First-principles data

We ran BEEF-vdW on ScTi2InN (P4/mmm) and found that its bulk modulus is 133 GPa.
We ran DFT (r2SCAN) on Be2CuScTe4 (I-42m, tetragonal) and found that its bulk modulus is 53 GPa.